Calculated properties

| Formula | Space group | System | Theory | m_e* [mₑ] |
|---|---|---|---|---|
| Zn2SiGeP4 | Pc | - | DFT (PBEsol) | 0.43 |
| MgCd3Zn4O8 | Pm | - | DFT (PBE) | 0.12 |
| YScGa4N6 | Cm | under biaxial strain of +1.6% in the (100) plane, other dimensions fixed | DFT (r2SCAN) | 0.41 |
| alpha-LiAlO2 | R-3m | at a pressure of 3 GPa | DFT (PBE) | 0.52 |
| InBN2 | R3m | - | rSCAN | 0.17 |
| GeZrO4 | P21/m | +2% uniaxial strain along [010], other dimensions held | DFT (PBE) | 1.17 |
| Ba4ZrTiSn2O12 | I4/mmm | - | DFT (PBEsol) | 0.31 |
| Li2MgSb2O7 | I4/mmm | at a pressure of 3 GPa | DFT (PBE) | 0.37 |